Calculated properties

W (110), bare, H2O adsorbed on a full inhibitor layer of CF3COOH (bound by CF3COOH → C2OF3* + O* + ½ H2; 3.4 per nm²), 1.48 nm² cell, gas at 10 Pa; transition-state theory on optB88-vdW//r2SCAN+rVV10 (remark: r2SCAN+rVV10 missed its lab check on layers' densities and losses); log10 of the fractional coverage of physisorbed or chemisorbed intact molecules in equilibrium with the gas at 250 °C, not counting reactions: -4.5